We ran r2SCAN+rVV10 on rescaled rev-vdW-DF2 geometries on a single substitutional Pt impurity in the surface plane of W(100) (remark: the same calculation in rev-vdW-DF2 missed its lab check on pure metals) and found that its E_f(Pt_W) with respect to solid Pt and W is -1.38 eV and its segregation energy ΔE_seg referenced to a like site 4.6 Å beneath the surface (negative values favour this site) is -2.21 eV. We ran RPBE on rescaled rev-vdW-DF2 geometries on a single substitutional W impurity in the surface plane of Ta(110) (remark: the same calculation in rev-vdW-DF2 missed its lab check on pure metals) and found that its E_f(W_Ta) with respect to solid W and Ta is 0.17 eV and its segregation energy ΔE_seg referenced to a like site 4.6 Å beneath the surface (negative values favour this site) is 0.36 eV. When Ag substituting for one Si atom in the outermost atomic layer of Si-terminated NbSi2(10-12) is calculated with BEEF-vdW on rescaled rev-vdW-DF2 geometries (remark: the same calculation in rev-vdW-DF2 missed its lab check on pure metals), the E_f(Ag_Si) with respect to solid Ag and Si is 1.27 eV and the segregation energy ΔE_seg referenced to a like site 4.1 Å beneath the surface (negative values favour this site) is -1.37 eV. When S in place of one Ni atom in the top plane of the ferromagnetic Ni(100) surface (S does not stay on-site when relaxed) is calculated with BEEF-vdW on rescaled rev-vdW-DF2 geometries (remark: the same calculation in rev-vdW-DF2 missed its lab check on pure metals), the E_sub (S vs. H2S(g) − H2(g), Ni vs. FM solid Ni) is -1.63 eV and the segregation energy ΔE_seg referenced to a like site 5.2 Å beneath the surface (negative values favour this site) is -2.18 eV. When the Hf_Si defect 2.5 Å beneath the Ni/Si-terminated (111) surface of NiSi (lattice parameters b < a < c) is calculated with rev-vdW-DF2 (remark: this method missed its lab check on pure metals), the E_f(Hf_Si) with respect to solid Hf and Si is 0.20 eV and the segregation energy ΔE_seg referenced to a like site 4.9 Å beneath the surface (negative values favour this site) is -0.32 eV. We ran r2SCAN+rVV10 on rescaled rev-vdW-DF2 geometries on Ga substituting for one Al atom in the outermost atomic layer of Al-terminated Al3Ta(110) (remark: the same calculation in rev-vdW-DF2 missed its lab check on pure metals) and found that its substitution energy of Ga for Al (Ga referenced to gas-phase GaH3 minus 3/2 H2, Al to solid Al) is -1.72 eV and its segregation energy ΔE_seg referenced to a like site 5.3 Å beneath the surface (negative values favour this site) is -0.37 eV. When one chlorine atom incorporated substitutionally on the silicon sublattice of TiSi2 (C54 phase) 4.6 Å below the Si/Ti-terminated (131) surface (unit cell with a < b < c) is calculated with BEEF-vdW on rescaled rev-vdW-DF2 geometries (remark: the same calculation in rev-vdW-DF2 missed its lab check on pure metals), the Cl_Si defect formation energy with chemical potentials fixed by gas-phase HCl minus ½ H2 for Cl and the elemental solid for Si is 2.00 eV. When one Al atom filling a single Co vacancy 1.9 Å beneath the Co/Si-terminated (110) facet of CoSi2 is calculated with BEEF-vdW on rescaled rev-vdW-DF2 geometries (remark: the same calculation in rev-vdW-DF2 missed its lab check on pure metals; metastable, as the impurity lies lower away from the site), the substitution energy of Al for Co relative to solid Al and ferromagnetic bulk Co is 2.18 eV and the segregation energy ΔE_seg referenced to a like site 3.8 Å beneath the surface (negative values favour this site) is -0.07 eV.